monoclinic HfO2 (P21/c), Rh on Hf's site, charge +2, spin 3/2, about C1 symmetry, nucleus: Rh with 6 O at 1.85 to 2.13 Å, part of the defect and with the most spin; DD-PBE0 on HSE06 geometries (remark: transition-metal guests' couplings missed their lab check; a lower, rearranged state exists; the orbital term is left out, and may be large); A_iso(¹⁰³Rh) 26.2 MHz; anisotropic ¹⁰³Rh hyperfine constant b (A∥ = a + 2b) -6.84 MHz
β-Si₃N₄ (#176), point defect Rh(Si), charge -1, spin 1, about C1 symmetry, nucleus: Rh with 4 N at 1.91 to 2.05 Å, part of the defect and with the most spin; r2SCAN on HSE06 geometries (remark: transition-metal guests' couplings missed their lab check; the orbital term is left out, and may be large); A_iso(¹⁰³Rh) 42.7 MHz; anisotropic ¹⁰³Rh hyperfine constant b (A∥ = a + 2b) 15.6 MHz